First-principles data

With HSE06 + SOC, we obtain for p-type transport in Zn<sub>3</sub>BeSe<sub>4</sub> (space group P-43m, #215) a highest power factor over relaxation time (with a coefficient of at least 100 microvolt per K, 600 K) of 26 ×10¹⁰ W/(m K² s). Calculations on K<sub>3</sub>GaO<sub>3</sub> (space group C2/m, #12) with r²SCAN yield an isochoric specific heat at 298 K of 0.641 J/(g K). With r²SCAN, we obtain for Hf<sub>2</sub>TlC (space group P6<sub>3</sub>/mmc, #194) an electron phonon coupling lambda of 0.17, a three lowest branches share of lambda of 13 %, a superconducting temperature of 0.00 K, a superconducting temperature anisotropic of 0.00 K, a Sommerfeld coefficient with phonon enhancement of 2.4 mJ/(K² mol of formula units) and a states of both spins at Fermi level of 0.22 per eV per atom. With r²SCAN+rVV10, we obtain for TaClF<sub>8</sub> (space group Pcca, #54) (remark: has imaginary modes; without LO-TO splitting) a top optical phonon of 780 cm-1.